Calculated properties

At the PBEsol level, Sb ad-cluster of 6 atoms on W(110) (lowest-lying isomer found, unreacted with the support) (remark: the same calculation in r2SCAN+rVV10 missed its lab check) shows an E_b = [n E_adatom/slab − E_cluster/slab − (n − 1) E_slab]/n of -0.12 eV, an adatom detachment energy (one atom, final state an isolated adatom) of -0.03 eV, an energy released per atom on forming the adsorbed cluster from free gas-phase atoms (positive if exothermic) of 4.93 eV and an E_3 + E_3 − E_N (adsorbed clusters, N the total number of atoms) of 0.08 eV.

According to PBEsol, 4-atom nickel nucleus on α-cristobalite SiO2(101) bearing 4.9 single (non-geminal) silanols per nm² (lowest-lying isomer found, unreacted with the support) (remark: the same calculation in r2SCAN+rVV10 missed its lab check; may include a change of the surface itself; rests on an intact structure that is metastable against reacting with the surface; a cluster changed between flat and heaped in this method; the flat form isn't level) has an E_b = [n E_adatom/slab − E_cluster/slab − (n − 1) E_slab]/n of 0.95 eV, an adatom detachment energy (one atom, final state an isolated adatom) of 1.75 eV, a formation energy per metal atom (reference: bulk metal) of 2.48 eV, an energy released per atom on forming the adsorbed cluster from free gas-phase atoms (positive if exothermic) of 2.98 eV and an E_2 + E_2 − E_N (adsorbed clusters, N the total number of atoms) of 2.82 eV.

At the PBEsol level, Ir_5/TiN(111)-Ti (clean surface, Ti-terminated) (lowest-lying isomer found, unreacted with the support) (remark: the same calculation in r2SCAN+rVV10 missed its lab check; includes a change of the slab's own moment; a larger cell may hold a lower, longer shape; the program warned about an electronic state; the slab's magnetism may be an artefact) shows an E_b = [n E_adatom/slab − E_cluster/slab − (n − 1) E_slab]/n of 0.05 eV and an adatom detachment energy (one atom, final state an isolated adatom) of 0.06 eV.

According to r2SCAN+rVV10, a cluster of 3 Ta atoms on the 2×1-reconstructed Si(100) surface with one H adsorbed on each dimer atom (minimum-energy geometry found, adsorbate–surface reaction allowed) (remark: this method missed its lab check; it reacts with the surface, and a lower structure may well be missing) has an E_b = [n E_adatom/slab − E_cluster/slab − (n − 1) E_slab]/n of 1.53 eV, a formation energy per metal atom (reference: bulk metal) of 1.86 eV and an energy released per atom on forming the adsorbed cluster from free gas-phase atoms (positive if exothermic) of 6.45 eV.

According to r2SCAN+rVV10, an adsorbed copper cluster of 2 atoms on single-layer MoS2 (lowest-lying isomer found, unreacted with the support) (remark: this method missed its lab check) has an E_b = [n E_adatom/slab − E_cluster/slab − (n − 1) E_slab]/n of 0.25 eV, an adatom detachment energy (one atom, final state an isolated adatom) of 0.50 eV, a formation energy per metal atom (reference: bulk metal) of 2.11 eV and an energy released per atom on forming the adsorbed cluster from free gas-phase atoms (positive if exothermic) of 2.03 eV.

At the RPBE level, Ag ad-cluster of 6 atoms on Cu(111) (lowest-lying isomer found, unreacted with the support) (remark: the same calculation in r2SCAN+rVV10 missed its lab check; a larger cell may hold a lower, longer shape) shows an E_b = [n E_adatom/slab − E_cluster/slab − (n − 1) E_slab]/n of 0.07 eV, an adatom detachment energy (one atom, final state an isolated adatom) of 0.16 eV, a formation energy per metal atom (reference: bulk metal) of 0.10 eV, an energy released per atom on forming the adsorbed cluster from free gas-phase atoms (positive if exothermic) of 1.92 eV, an E_4 + E_2 − E_N (adsorbed clusters, N the total number of atoms) of 0.29 eV and an E_3 + E_3 − E_N (adsorbed clusters, N the total number of atoms) of 0.42 eV.

According to r2SCAN+rVV10, a 3-atom Ir cluster on single-layer hexagonal BN (lowest-lying isomer found, unreacted with the support) (remark: this method missed its lab check) has an E_b = [n E_adatom/slab − E_cluster/slab − (n − 1) E_slab]/n of 2.30 eV, an adatom detachment energy (one atom, final state an isolated adatom) of 3.68 eV, a formation energy per metal atom (reference: bulk metal) of 4.22 eV and an energy released per atom on forming the adsorbed cluster from free gas-phase atoms (positive if exothermic) of 3.36 eV.

According to r2SCAN+rVV10, Pt_6/m-HfO2(-111) (clean surface) (lowest-lying isomer found, unreacted with the support) (remark: this method missed its lab check; rests on an intact structure that is metastable against reacting with the surface) has an E_b = [n E_adatom/slab − E_cluster/slab − (n − 1) E_slab]/n of 1.38 eV, an adatom detachment energy (one atom, final state an isolated adatom) of 1.44 eV, a formation energy per metal atom (reference: bulk metal) of 1.63 eV, an energy released per atom on forming the adsorbed cluster from free gas-phase atoms (positive if exothermic) of 4.48 eV, an E_4 + E_2 − E_N (adsorbed clusters, N the total number of atoms) of 1.44 eV and an E_3 + E_3 − E_N (adsorbed clusters, N the total number of atoms) of 1.50 eV.